Calculated properties

Hf2Si2O5N2 in the amorphous state, reaction Hf-N + NH3 → Hf-NH2 + H-N of one molecule with one Hf-N bond, at one 2.01 Å bond picked for a low transition state and for a low product, with the attacked Hf bonded to 4 O and 2 N, and the leaving N to 2 Si and 1 Hf at angles of 121° and 138° to the bond / r2SCAN+rVV10 (remark: this method missed its lab check on reaction energies; a learned potential made the glass; other bonds change too; the search is unsure in glasses with a metal; the attacked bond doesn't fully break) / energy of reaction from the separated gas molecule and glass, negative when energetically favored -1.53 eV
vacant Si site on the Si-terminated (10-11) facet of TaSi2 in the C40 structure, topmost atoms moved to the most favorable positions found, as-cut periodicity retained / DFT-PBEsol (remark: the same calculation in r2SCAN missed its lab check on pure metals' adatoms; its lowest form is 2 × Si vacancy plus Si adatom; a lower path may exist) / Em (∥ [010]) 1.20 eV / activation energy for diffusion along [010] (formation + migration), stoichiometric crystal at 300 °C 1.62 eV / Em along [010] (from the lowest metastable state on the path) 1.19 eV / Em (⊥ [010]) 1.44 eV / activation energy for diffusion perpendicular to [010] (formation + migration), stoichiometric crystal at 300 °C 1.85 eV / barrier height for diffusion across [010] (lowest metastable state on the path taken as zero) 1.42 eV
an O vacancy with added H near the interface of amorphous Al2O3 on amorphous InGa3Zn2O8, 0.4 Å into the amorphous Al2O3 from interface 2 / DFT-HSE06 (remark: one site in one model; includes a wider rearrangement of the stack; a lower structure may be missing; the passivant doesn't stay bonded at the defect; not checked against measurements) / DFT reaction energy of passivation against H2 molecules, EF at mid-gap in amorphous InGa3Zn2O8 (negative values exothermic) -1.58 eV
gaseous BCl(OiPr)⁺, singlet, cation of: chloro(isopropoxo)boron / ωB97X-D3(BJ) / charge on the B atom from Hirshfeld population analysis (HPA) 0.47 e / charge on the Cl atom from Hirshfeld population analysis (HPA) 0.20 e / sum of Hirshfeld atomic charges over the isopropoxido ligand 0.33 e
solution-phase equilibrium [Cu(C2H4NO2)(H2O)4]⁺ ⇄ [Cu(C2H4NO2)(OH)(H2O)2] + H⁺ + H2O (solvent: water), ligand, in any protonation state: glycinate / ωB97M-V/C-PCM//B3LYP-D4 with no outer waters and a literature proton hydration energy (remark: the same calculation in ωB97M-V/SMD missed its lab check) / dissociation constant (pKa, 25 °C) 5.6
bare W(110), TaCl5 adsorbed on a full inhibitor layer of (dimethylamino)trimethylsilane (bound by SiMe3(NMe2) → SiC5H14N* + ½ H2; 2.0 per nm²), 1.48 nm² cell / optB88-vdW//r2SCAN+rVV10 (remark: not checked against measurements; it binds more strongly between the inhibitors) / energy change on adsorption of the intact molecule (negative if bound) -0.83 eV
isolated Cu adatom on Cu(111) with 0.25 ML of Sn substituted into the surface layer / r2SCAN+rVV10 (remark: this method missed its lab check on metal adatoms; the added element's arrangement is assumed) / adsorption energy referenced to the isolated gas-phase atom (negative if bound) -3.149 eV
chlorinated (-111) facet of m-HfO2 carrying 9.2 Cl per square nanometre, reaction HfH* + 3 Cl* → Hf vacancy + HfHCl3(g) at a top Hf atom (originally bonded to 4 O and 3 Cl), A = 1.31 nm² per surface cell / HSE06-D3(BJ)//r2SCAN+rVV10 (remark: not checked against measurements; includes the strain of a crowded layer; may include a rearrangement of the surface) / energy to desorb the etch product 3.10 eV
β-ZrF4(100), ligand transfer F* + AlCl(CH3)2 → CH3* + AlFCl(CH3), which hands CH3 to a top Zr atom (originally bonded to 6 F), 1.54 nm² cell / transition-state theory on RPBE//r2SCAN+rVV10 (remark: r2SCAN+rVV10 missed its lab check on barriers; a higher saddle may lie on the way; the barrier may be largely the molecule's release from another site; the products lie above the transition state) / log10 of the reaction rate per free site (s⁻¹) from the gas at 1 Torr and 250 °C -6.3 / log10 of the reaction rate per free site (s⁻¹) from the gas at 1 Torr and 350 °C -5.4 / log10 of the rate coefficient in s⁻¹ for crossing the activation barrier from the adsorbed state, 150 °C 2.1 / log10 of the rate coefficient in s⁻¹ for crossing the activation barrier from the adsorbed state, 250 °C 4.1 / log10 of the rate coefficient in s⁻¹ for crossing the activation barrier from the adsorbed state, 350 °C 5.4
dimerized Si0.5Ge0.5(100)-(2×1) with all dimer atoms singly capped by hydrogen, etch step (*Ge)2(*GeH)SiF + HF(g) → (*Ge)(*GeH)SiF2 + *GeH (HF breaking the Si-Ge back bond), Si site with initial bond lengths Si-F 1.61 Å and Si-Ge 2.38, 2.39, 2.45 Å, breaking the 2.39 Å bond, 1.22 nm² cell / HSE06-D3(BJ)//r2SCAN+rVV10 (remark: not checked against measurements; one random arrangement of the alloy) / reactant adsorption energy (negative if bound) -0.32 eV / relative energy of the product (separated reactants = 0) -0.62 eV
the gas-phase reaction ZrF2(OH)2 → ZrF(OH)2 + F / a collision-limit estimate on PBE0-D3(BJ) (remark: not checked against measurements) / log10 of an upper bound on the high-pressure rate constant in s⁻¹ at 200 °C -53.2 / log10 of an upper bound on the high-pressure rate constant in s⁻¹ at 300 °C -41.0 / log10 of an upper bound on the high-pressure rate constant in s⁻¹ at 400 °C -32.5
amorphous InGaZnO4, O atom (of a hydroxyl; neighbours In at 2.13 Å (which has 5 O), In at 2.17 Å (6 O); H at 0.985 Å; 0.98 Å from the defect) at an O vacancy holding two H (charge 0; as one H on metal and a hydroxyl; the missing O was bonded to 3 In; nearest metals In at 2.0 Å, In at 2.1 Å, In at 2.3 Å, Zn at 3.0 Å and Zn at 3.2 Å) / LAK on r2SCAN geometries (remark: such values missed their lab check; a learned potential made the glass; it may ionize in a larger cell; includes a lasting rearrangement of the glass; the sign means little, as η is near 1) / ¹⁷O quadrupole coupling C_Q (eQV_zz/h) -4.52 MHz / η (EFG) 0.82
In-Ga-Zn oxide (amorphous, 10:1:1 metal atomic ratio), O atom (bonded to 3 In and 1 Ga at 1.90 to 2.27 Å), defect-free, melt-quenched sample 3 / DFT-r2SCAN (remark: such values missed their lab check; a learned potential made the glass) / ¹⁷O quadrupole coupling C_Q (eQV_zz/h) -2.73 MHz / η (EFG) 0.77
the aqueous cleavage of the Si-F bond of SiH2(SiH3)-F (a cluster model of silicon after a halogen's etch) by water, 3 further explicit waters, in pure water, associative path / PBE0-D3(BJ)/SMD//B3LYP-D4 (remark: this method missed its lab check; in ωB97M-V/SMD it lies below a neighboring minimum, so is no barrier from that side) / free energy of the second transition state (2 hydrogen transfers) with respect to the isolated reactants at 25 °C 57.1 kJ/mol / G(TS3) − G(separated reactants) at 25 °C for Si–F bond breaking with 2 H transfers 60.1 kJ/mol
nitrided SiO2 on the polar faces of 4H-SiC, Si atom (bonded to 2 O at 1.56 to 1.61 Å, 1 H at 1.65 Å and 1 N at 1.66 Å; 3.0 Å from the defect's centre; 1.4 Å into the amorphous SiO2 from the interface at the Si face (0001) of 4H-SiC) at an O vacancy (charge +2; 2.0 Å into the amorphous SiO2 from the interface at the Si face (0001) of 4H-SiC) in a stack / PBEsol ΔSCF on HSE06 geometries (remark: atoms' shifts narrowly missed their lab check; one small model of the interface; atoms move off their sites; the frozen core made Si's shifts 12% too large in test molecules) / EB(Si 2p, with defect) − EB(Si 2p, same atom without defect) 0.72 eV / ΔEB^initial(Si 2p) vs. the same atom without the defect 1.16 eV / final-state contribution to the Si 2p core-level shift relative to the same atom without the defect -0.44 eV
Si(110), with one H on each top Si atom, etch step (*Si)(*SiH)2SiH + HF(g) + NH3(g) → (*Si)(*SiH)2SiF + H2(g) + NH3(g) (HF replacing H, with NH3 as the proton's relay), 1.25 nm² cell / HSE06-D3(BJ)//r2SCAN+rVV10 (remark: its k-points omit Γ, so the gap may be too wide) / calculated HOMO–LUMO gap of the thin slab before the step, including surface states 2.51 eV / position of the slab's highest filled level prior to reaction, with the vacuum level set to zero -5.54 eV / slab LUMO energy vs. vacuum before the reaction step -3.03 eV / calculated HOMO–LUMO gap of the thin slab at the transition state, including surface states 2.43 eV / calculated Eg (thin slab with surface states, after the step, any gaseous product desorbed) 2.51 eV / E_HOMO − E_vac of the slab (after the step, any gaseous product desorbed) -5.70 eV
gas-phase dissociative electron attachment e⁻ + TeEt2 → TeEt + C2H5⁻ / PBE0-D3(BJ)//ωB97X-D3(BJ) (remark: not checked against measurements) / reaction threshold energy from thermochemistry at 0 K 2.49 eV
isolated neutral Ag–Sn diatomic system, lowest-energy state found, with respect to the isolated atoms / scalar-relativistic PBE0 (remark: not checked against measurements) / interatomic potential energy U(r) at r = 0.8 Å 654.6 eV / interatomic potential energy U(r) at r = 0.9 Å 411.7 eV / interatomic potential energy U(r) at r = 1 Å 266.3 eV / interatomic potential energy U(r) at r = 1.1 Å 174.6 eV / interatomic potential energy U(r) at r = 1.2 Å 113.1 eV / interatomic potential energy U(r) at r = 1.3 Å 72.28 eV
amorphous HfO2 on monolayer MoS2, O atom (bonded to 2 Hf at 1.99 to 2.02 Å with an angle of 153°; 1.7 Å from the defect's centre; 2.4 Å into the amorphous HfO2 from the interface) at an O vacancy (charge +2; 2.1 Å into the amorphous HfO2 from the interface) in a stack / r2SCAN ΔSCF on HSE06+D3(BJ) geometries (remark: atoms' shifts narrowly missed their lab check; one small model of the interface; not converged with the cell's size) / EB(O 1s, with defect) − EB(O 1s, same atom without defect) 0.30 eV
amorphous SiO2 with 4.1 OH per nm², reaction O-SiH2(NEt2)* → O-SiH2(NHEt)* + CH2=CH2 (alkene elimination; following O-H* + SiH2(NEt2)2 → O-SiH2(NEt2)* + HNEt2; the grafted Si is bonded to one O of the surface), 1.45 nm² cell / r2SCAN+rVV10 (remark: one patch of a glass that a learned potential made) / transition-state interatomic distance of the O–H bond made in the reaction 1.25 Å / transition-state interatomic distance of the N–H bond made in the reaction 1.02 Å / R(N-C) in the transition-state geometry, bond broken 2.12 Å / R(C-H) in the transition-state geometry, bond broken 1.35 Å / R(O-H) in the transition-state geometry, bond broken 1.91 Å / lower bound on ν_imag at the transition state 996 cm⁻¹
NH2 adsorbate on Ir(111) precovered with acetylacetonate (acac) at an areal density of 3.1 nm⁻², 1.61 nm² cell, acac: acetylacetonate / r2SCAN+rVV10//rev-vdW-DF2 (remark: the same calculation in rev-vdW-DF2 missed its lab check on clean surfaces; the layer rearranges into a lower form than its reference; the layer has a lower arrangement that the search missed; the search may have missed a lower arrangement of the layer) / E_form using NH3 gas and H2 gas as references 0.14 eV
the gas-phase reaction TiF4 + NH3 → TiF3(NH2) + HF / ωB97M(2)//PBE0-D3(BJ) (remark: not checked against measurements) / enthalpy of reaction at 298 K 95.0 kJ/mol
the gas-phase reaction AlMe2(OAc) → AlMe2 + OAc / ωB97M-V//PBE0-D3(BJ) (remark: not checked against measurements) / enthalpy of bond dissociation at 298 K 599.9 kJ/mol / reaction free energy at 298 K and 1 bar 543 kJ/mol / reaction free energy at 500 K and 1 bar 504 kJ/mol / reaction free energy at 700 K and 1 bar 466 kJ/mol
reaction Sc(Me-amd)Cp2(g) + 4 [Al(CH3)2Cl]2(g) → Al3Sc(s) + AlCp(g) + 4 Al(CH3)Cl2(g) + 17/5 CpH(g) + CH3NCCH2(g) + HCN(g) + 59/5 H2(g), Me-amd: N,N'-dimethylacetamidinate / optB88-vdW//rev-vdW-DF2 (remark: this method missed its lab check, putting depositions too far uphill) / electronic energy change of the reaction, ΔE 19.68 eV / ΔG at 200 °C with each gas at 1 bar 7.15 eV / ΔG at 300 °C with each gas at 1 bar 5.04 eV / ΔG at 400 °C with each gas at 1 bar 2.94 eV
gas-phase reaction IrCp(CO)(PEt3) → IrCp(PEt3) + CO / ωB97M-V//PBE0-D3(BJ) (remark: not checked against measurements; a species has a lower, rearranged form) / enthalpy of bond dissociation at 298 K 290.4 kJ/mol / reaction free energy at 298 K and 1 bar 236 kJ/mol / reaction free energy at 500 K and 1 bar 198 kJ/mol / reaction free energy at 700 K and 1 bar 161 kJ/mol
m-ZrO2 (space group P21/c) with substitutional Gd at 6.25% and Ce at 3.12% of cation sites plus charge-compensating vacancies at 1.56% of O sites, relaxed lattice parameters and positions (zero stress), one Zr29Gd2CeO63 SQS, no configurational averaging / DFT-PBEsol / mean static k value at fixed strain 21.3 / minimum principal value of the static relative permittivity tensor at fixed strain 18.0 / median principal value of the static relative permittivity tensor, constant strain 22.2 / highest principal component of the static clamped-strain permittivity 23.8
dissociation of adsorbed CH3N into adsorbed CH2N and H on Ru(10-11) / rev-vdW-DF2 (remark: not checked against measurements) / energy change of the surface reaction, each species adsorbed on its own 0.01 eV
In-Ga-Zn oxide (amorphous, 4:2:3 metal atomic ratio), O atom (bonded to 2 In and 2 Zn; 3.64 Å from the defect) at interstitial H (charge -1; as a hydroxyl; nearest metals In at 2.6 Å, In at 2.7 Å, In at 3.0 Å, Zn at 3.0 Å and In at 3.2 Å) / DFT-r2SCAN (remark: such values missed their lab check; a learned potential made the glass; metals trap two of the electrons, and in HSE06 such forms are almost never as stable as charge +1) / ¹⁷O quadrupole coupling C_Q (eQV_zz/h) 1.64 MHz / η (EFG) 0.19
cubic BN [F-43m, #216], P(B), neutral, defect concentration 1 × 10²⁰ cm⁻³ / r2SCAN + T-matrix and Boltzmann transport (remark: this method missed its lab check) / mean phonon-defect scattering rate at 3 THz (mass perturbation only) 0.062 ns⁻¹ / mean phonon-defect scattering rate at 4 THz (mass perturbation only) 0.21 ns⁻¹ / mean phonon-defect scattering rate at 6 THz (mass perturbation only) 1.4 ns⁻¹ / mean phonon-defect scattering rate at 8 THz (mass perturbation only) 6.9 ns⁻¹ / mean phonon-defect scattering rate at 12 THz (mass perturbation only) 110 ns⁻¹ / mean phonon-defect scattering rate at 16 THz (mass perturbation only) 84 ns⁻¹
cubic AlNi [Pm-3m, #221] / DFT-r2SCAN (remark: not checked against measurements) / bulk ballistic G/A along [10-1] (T = 300 K) 1.03 ×10¹⁵ S/m²
cubic AlCo [Pm-3m, #221], shear displacement by [001] across the (100) plane / RPBE on r2SCAN geometries (remark: not checked against measurements) / unstable stacking energy, atoms relaxed only perpendicular to the fault plane 1996 mJ/m²
the reaction Mo((CH3)3CN)2(N(CH3)2)2* → Mo(CH3C(CH2)(CH3)N)((CH3)3CN)(N(CH3)2)2* + H* on Mo(110) precovered with 4.6 NH per nm², 1.75 nm² cell / harmonic transition-state theory on rev-vdW-DF2 (remark: this method missed its lab check on clean surfaces' barriers; may be too fast, as any rise to the separated fragments isn't counted) / 200 °C forward rate constant, log10(k/s⁻¹) 6.3 / 300 °C forward rate constant, log10(k/s⁻¹) 7.4 / 400 °C forward rate constant, log10(k/s⁻¹) 8.2 / log10 γ (reaction probability per gas-phase collision with the surface, no blocking by the layer, 300 °C) 0.0